Computed values

In2HfS3 (P21/m, no. 11) by DFT-r2SCAN → volumetric mass density 5.50 g/cm3, energy of cohesion 4.45 eV/atom
Zr4ZnGa3 (Imm2) by DFT-r2SCAN → shear elastic modulus 69 GPa, elastic modulus 173 GPa
BiIn3Te2 (I4/mmm, no. 139) by the bands' velocities (r2SCAN, with PBEsol's spin-orbit correction) → r²SCAN intraband plasma frequency with spin-orbit coupling correction, if any 5.28 eV
Cu2In2Te3S (C2) by r2SCAN+rVV10 → max. AOFM for longitudinal acoustic waves 79.70 10⁻¹⁵ s³/kg, maximum n⁷p²/(ρv) for Brillouin scattering 2353.6 10⁻⁹ m² s/kg, dn_avg/dP -30.41 10⁻³ per GPa, largest stress-optical coefficient 34.28 per TPa
Cu2Zn3(AsO4)4 (P1, no. 1) by r2SCAN+U → volume 12 Å3/atom
HgCd2O3 (C2/m, no. 12), temperature: 300 by DFT-r2SCAN → largest eigenvalue of κ_lat (r2SCAN, phonon BTE, T = 300 K) 8.00 W/m-K, average lattice thermal conductivity κ_L at 300 K without isotope scattering (Boltzmann transport equation, r2SCAN) 6.00 W/m-K, four-phonon contribution to the total scattering rate of heat-carrying phonons at 300 K (BTE, r2SCAN) 8.1 %, Λ_50 at 300 K (phonon BTE, r2SCAN) 32.9 nm, κ_ph,a (300 K, r2SCAN BTE) 5.10 W/m-K, κ_ph(300 K) parallel to b from the Peierls–Boltzmann equation at the r²SCAN level 5.31 W/m-K
Sc3Te4 (Cmmm, no. 65) by DFT-r2SCAN → ΔE_f -1.4 eV/atom
Fe6Sn23 (Fm-3m, no. 225) by DFT-r2SCAN → volume 23 Å3/atom
GaGe3C3N (Pm, no. 6), (0 1 3) facet by DFT-r2SCAN → γ_surf 2.2 J/m2
Pd7Tl (Fm-3m, no. 225) by DFT-r2SCAN → ΔE_f -0.1 eV/atom
Ga3AsTeSe2 (Cm, no. 8), (0 0 1) facet by r2SCAN+rVV10 (remark: may be polar) → γ_surf 0.6 J/m2
La3Rh7Pd2 (R-3m, no. 166) by r2SCAN, from the optical spectrum → free-carrier plasma frequency ω_p 3.29 eV
Cu2TiSe3 (C2/m, no. 12) by Boltzmann equation in r2SCAN → fractional contribution of intermode tunnelling to κ_ph at T = 300 K from the phonon Boltzmann equation in r2SCAN 7.17 %, highest-to-lowest directional ratio of lattice thermal conductivity κ_l at 300 K obtained by solving the BTE with r2SCAN force constants 1.94, κ_lat along the lowest-conductivity axis (T = 300 K, BTE, r²SCAN) 1.48 W/m-K, mean fractional phonon linewidth at T = 300 K from r²SCAN Boltzmann transport calculations 3.62 %, average lattice thermal conductivity at 300 K (r2SCAN) 2.27 W/m-K
Zn2TeS (I-42d, no. 122) by DFT-HSE06 → volume 24 Å3/atom
inverse trirutile Mn2TeO6 (P42/mnm, no. 136) by Boltzmann equation in r2SCAN (remark: without scattering by spins) → highest-to-lowest directional ratio of lattice thermal conductivity κ_l at 300 K obtained by solving the BTE with r2SCAN force constants 1.44, κ_lat along the lowest-conductivity axis (T = 300 K, BTE, r²SCAN) 11.06 W/m-K, average lattice thermal conductivity at 300 K (r2SCAN) 12.7 W/m-K
Hf2ZnN (P63/mmc) by r2SCAN+rVV10 → magnetic moment per atom 0.0 μ_B/atom
SiAs4Se8 (C2, no. 5) by DFT-HSE06 → computed energy band gap 2.1 eV
Ba4Sn9Bi3 (R3m, no. 160) by r2SCAN+rVV10 → magnetic moment per atom 0.0 μ_B/atom
NdRhGe3 (I4mm, no. 107) by anisotropic Eliashberg theory in r2SCAN → anisotropic Eliashberg T_c (r2SCAN) 0.4 K
SmPtGa (Pnma, no. 62) by DFT-r2SCAN → volumetric mass density 11.40 g/cm3, E_hull (compound itself excluded from the hull) -58 meV per atom, DOS at E_F 0.53 per eV per atom
Y3AgAl3 (C2/m, no. 12) by DFT-r2SCAN → magnetic moment per atom 0.1 μ_B/atom
NbPd7 (Cmmm, no. 65), spin-orbit: if heavy by anisotropic Eliashberg theory in r2SCAN → anisotropic Eliashberg Tc with the r2SCAN functional (incl. SOC correction, if any) 0.0 K
SnGe2O6 (P42/mnm, no. 136), start: HSE06 by G0W0@HSE06 → minimum direct G0W0 band gap (HSE06 starting point) 4.40 eV, minimum direct gap minus fundamental gap (G0W0 on HSE06) 0.00 eV
ε-silver vanadium oxide (C2/m, no. 12) by r2SCAN+rVV10 → volumetric mass density 4.98 g/cm3, E_hull (compound itself excluded from the hull) -1 meV per atom, energy of cohesion 5.53 eV/atom